sphalerite (ZnS), biaxial ε_∥ = -2%, (001) plane
functional: Stillinger-Weber (force field)
strain-induced change in total energy: 5.159 meV/atom
⟨σ_∥⟩ (tension positive): -2.321 GPa

MnP-type CoAs
functional: DFT (PBEsol)
remark: doubtful: it includes the strain energy of another functional's geometry
ΔE_f: -0.34 eV atom⁻¹
expt.: formation enthalpy -40.6 kJ/mol (298.15 K)

tetragonal SrCu2Sb2 in P4/nmm, tetragonal, biaxial ε_∥ = -1%, (001) plane
functional: r2SCAN meta-GGA
electronic density of states near the Fermi level (within about 0.2 eV): 0.275 states/eV per atom
strain-induced change in total energy: 1.679 meV/atom
⟨σ_∥⟩ (tension positive): -1.084 GPa

WNbCrN3 in R32
functional: HSE03
maximum local spin moment: 2.478 μ_B

rhombohedral CuCo2O4 in R3m, rhombohedral, +2% uniaxial deformation along [0001]
functional: DFT (PBEsol)
magnetic moment: 0.15 μ_B/atom

wurtzite SiGe
functional: DFT (PBE)
volume per atom: 21.9 Å3/atom

orthorhombic TaNb3N4 in Imm2, orthorhombic
functional: DFT (PBEsol)
longest center-to-vertex distance in the Nb coordination polyhedron: 2.204 Å

rhombohedral GaInN2 in R-3m, rhombohedral
functional: DFT (PBEsol)
remark: without LO-TO splitting
top zone-centre optical mode: 562 cm^-1

tetragonal BaSrTi2O6 in P4/mmm, tetragonal, biaxial ε_∥ = +1.5%, (001) plane
functional: PET-OMat-S (machine-learned potential)
volume per atom: 12.9 Å3/atom

monoclinic NbTiMo2Si8 in Pm, monoclinic
functional: PET-OMAD-S (machine-learned potential)
volume per atom: 13.9 Å3/atom

tetragonal YTaAg3Ga3 in P-4m2, tetragonal
functional: r2SCAN meta-GGA
volume per atom: 18.4 Å3/atom

GeSi7 in Cm, at 1.5 GPa
functional: HSE06 hybrid DFT
calculated band gap: 1.13 eV